Simulation summary

the second transition state in the aqueous cleavage of the Ga-As bond of Ga(OH)2(H2O)-AsH2 (a cluster model of GaAs) by OH⁻, 1 further explicit water, etchant at 1 mol/L, hydrolysis; at this point: H transfer by B3LYP-D4/C-PCM => distance between the central Ga and the leaving As 4.206 Å, imag. freq. (abs. value) 1106 cm⁻¹